DFT results

When the (301) surface of Mo (Im-3m) (unreconstructed, vicinal to (100)) is calculated with RPBE on rescaled PBEsol geometries (remark: not checked against measurements), the work function is 3.70 eV. In the lab, Mo (Im-3m) shows a work function of 4.3 eV (clean surface).

When the NiSi (102) surface (#62) (outer planes as cut: Ni/Si/Ni/Si2 at depths of 0.0/0.5/0.6/0.9 Å, axes: 5.2 × 3.4 × 5.6 Å) is calculated with optB88-vdW//rev-vdW-DF2 (remark: not checked against measurements), the work function is 4.83 eV. Measurements on NiSi (Pnma) find a work function of 4.82 eV.

We ran rev-vdW-DF2 on the Ni2Si (011) surface (#62) (outer planes as cut: Ni2/Si2/Si2/Ni2 at depths of 0.0/0.2/1.1/1.2 Å, axes: 5.0 × 3.7 × 7.0 Å) (remark: not checked against measurements) and found that its work function is 5.08 eV. When Ni2Si (Pnma) is measured, the work function is 4.9 eV.

We ran r²SCAN+rVV10 on rescaled PBEsol geometries on the Ru (01-16) surface (#194) (unreconstructed (0001) vicinal) (remark: not checked against measurements) and found that its work function is 4.71 eV. In the lab, Ru (hcp, P63/mmc) shows a work function of 4.7 eV.